Simulation summary

triclinic Ca3Mn3N5 (No. 2)
functional: r2SCAN
band gap pressure coefficient: -19.3 meV/GPa
computed derivative of the band gap with respect to ln V: 1.98 eV
computed direct-gap volume deformation potential a_V: 1.19 eV
d ln μ/d ln V of the magnetic moment μ: 0.81
hydrostatic bulk modulus: 102 GPa

monoclinic MnH2CPO6 (No. 12)
functional: r2SCAN+U
band gap pressure coefficient: -125 meV/GPa
computed derivative of the band gap with respect to ln V: 7.01 eV
computed direct-gap volume deformation potential a_V: 6.69 eV
d ln μ/d ln V of the magnetic moment μ: 0.02
hydrostatic bulk modulus: 56.1 GPa

triclinic C12H8MnN10 (No. 2)
functional: r2SCAN+rVV10
band gap pressure coefficient: -86.9 meV/GPa
computed derivative of the band gap with respect to ln V: 1.00 eV
computed direct-gap volume deformation potential a_V: 1.09 eV
d ln μ/d ln V of the magnetic moment μ: -0.04
hydrostatic bulk modulus: 11.5 GPa

KCrZrS4 (Pm)
functional: r2SCAN
band gap pressure coefficient: -54.4 meV/GPa
computed derivative of the band gap with respect to ln V: 1.89 eV
computed direct-gap volume deformation potential a_V: 1.81 eV
d ln μ/d ln V of the magnetic moment μ: 0.16
hydrostatic bulk modulus: 34.8 GPa

monoclinic GeOF2 (No. 4)
functional: r2SCAN+rVV10
band gap pressure coefficient: -64.0 meV/GPa
computed derivative of the band gap with respect to ln V: 1.07 eV
computed direct-gap volume deformation potential a_V: 1.12 eV
hydrostatic bulk modulus: 16.7 GPa

monoclinic LiSbO2 (No. 14)
functional: r2SCAN+rVV10
band gap pressure coefficient: -100 meV/GPa
computed derivative of the band gap with respect to ln V: 2.41 eV
hydrostatic bulk modulus: 24.0 GPa

CsAuPSe2S (C2/m)
functional: r2SCAN+rVV10
band gap pressure coefficient: -79.5 meV/GPa
computed derivative of the band gap with respect to ln V: 1.33 eV
computed direct-gap volume deformation potential a_V: 0.76 eV
hydrostatic bulk modulus: 16.8 GPa

Ag2Zr(SeO3)2F2 (Cmce)
functional: r2SCAN
band gap pressure coefficient: -84.4 meV/GPa
computed derivative of the band gap with respect to ln V: 3.82 eV
computed direct-gap volume deformation potential a_V: 3.82 eV
hydrostatic bulk modulus: 45.3 GPa

BaI2 (P-62m)
functional: r2SCAN+rVV10
band gap pressure coefficient: -92.9 meV/GPa
computed derivative of the band gap with respect to ln V: 2.42 eV
computed direct-gap volume deformation potential a_V: 2.42 eV
hydrostatic bulk modulus: 26.1 GPa

rhombohedral nickel phosphorus trisulfide (No. 148)
functional: r2SCAN+rVV10
band gap pressure coefficient: -41.6 meV/GPa
computed derivative of the band gap with respect to ln V: 1.19 eV
computed direct-gap volume deformation potential a_V: 1.36 eV
d ln μ/d ln V of the magnetic moment μ: 0.10
hydrostatic bulk modulus: 28.6 GPa

C15H13N3O2 (P-1)
functional: r2SCAN+rVV10
band gap pressure coefficient: -55.2 meV/GPa
computed derivative of the band gap with respect to ln V: 0.62 eV
computed direct-gap volume deformation potential a_V: 0.60 eV
hydrostatic bulk modulus: 11.2 GPa

ZrRuIrAl (F-43m)
functional: r2SCAN
band gap pressure coefficient: 6.1 meV/GPa
computed derivative of the band gap with respect to ln V: -1.35 eV
computed direct-gap volume deformation potential a_V: -1.53 eV
hydrostatic bulk modulus: 220 GPa